Calculated properties

[r²SCAN] the Σ41 (910)[001] symmetric tilt grain boundary in bcc W: shortest W-W distance = 2.59 Å
[r²SCAN] W at the (101̄3)[12̄10] symmetric tilt boundary in hexagonal close-packed Ru, substituting for Ru, 4.5 solute atoms per nm²: shortest W-W distance = 2.70 Å, shortest W-Ru distance = 2.74 Å, Bader charge of the W solute = 0.72 e, expansion normal to the boundary, relative to the clean one = 0.05 Å